When Ag<sub>7</sub>Ga<sub>3</sub> in C2/m, #12 is calculated with DFT (r2SCAN), the plasma frequency is 6.92 eV, the rms Fermi velocity is 10.1 ×10⁵ m/s, the resistivity times mean free path is 11.0 ×10⁻¹⁶ Ω m², the lowest plasma frequency is 6.14 eV, the highest plasma frequency is 7.32 eV and the resistivity times mean free path along best axis is 9.84 ×10⁻¹⁶ Ω m².